Calculated properties

Task: estimate the HISS result for hydrogen interstitial near the heterointerface of an amorphous HfO2 film on amorphous InGa3Zn2O8 (d = 1.1 Å from interface 1 into a-InGa3Zn2O8, bonding: 1 O (q = +1), 2 Zn (q = -1)) (remark: one site in one model; shallow levels aren't counted).
Answer: stable defect charge from VBM to CBM of amorphous InGa3Zn2O8 1 e

Task: estimate the HSE06 hybrid DFT result for an O vacancy with added H near the interface of amorphous Al2O3 on amorphous InGa3Zn2O8 (0.3 Å into the amorphous InGa3Zn2O8 from interface 1) (remark: one site in one model; shallow levels aren't counted; the passivant doesn't stay bonded at the defect; includes a wider rearrangement of the stack; its depth differs with its charge).
Answer: stable defect charge from VBM to CBM of amorphous InGa3Zn2O8 3 e